{"formula": "amorphous InGaZnO4", "case": "Ga atom (bonded to 4 O; 3.96 Å from the defect) at an O vacancy holding one H (charge +1; as H on metal; the missing O was bonded to 2 Ga and 1 Zn; nearest metals Zn at 2.2 Å, Ga at 2.2 Å, Ga at 2.4 Å, Zn at 2.8 Å and Ga at 3.2 Å)", "xc": "r2SCAN meta-GGA", "remark": "such values missed their lab check; a learned potential made the glass", "⁷¹Ga NMR quadrupolar coupling parameter C_Q [MHz]": -11.5, "EFG asymmetry parameter η": 0.33}
{"formula": "As-doped Si3Ge (P-4m2, 1.5×10²¹ cm⁻³, 12.5% of Ge sites substituted)", "case": "ordered alloy, periodic array of neutral dopants, at the undoped r2SCAN lattice, no spin-orbit coupling", "xc": "r2SCAN meta-GGA", "remark": "the same calculation in HSE06 missed its lab check; the sampled k-points may miss some valleys", "optical mass of the pristine host at the same free-electron density with compensating jellium [mₑ]": 0.461, "unscreened free-carrier plasma energy of the undoped crystal with as many electrons and a uniform neutralising background [eV]": 2.12}
{"formula": "Pca2_1 ZrO2:(Al,Si) with 6.25% Al and 3.12% Si on the cation sublattice and 1.56% charge-compensating V_O on the O sublattice", "case": "stress-free, one quasi-random Zr29Al2SiO63 cell", "xc": "r2SCAN+rVV10", "remark": "not checked against measurements; the polar phase is strongly distorted", "a-axis lattice parameter [Å]": 5.260, "b-axis length [Å]": 5.015, "c-axis length [Å]": 5.058}
{"formula": "SiF2(OSiH3)2 + H2SO4 = SiF2(OSiH3)(OS(O)2(OH)) + SiH3(OH) (aqueous, forward reaction)", "case": "undissociated molecules at 1 mol/L in pure water, no explicit solvent", "xc": "PBE0-D3(BJ)/SMD//B3LYP-D4", "remark": "checked against only a few measurements", "G(products) − G(reactants) at 25 °C [kJ mol⁻¹]": 42.8}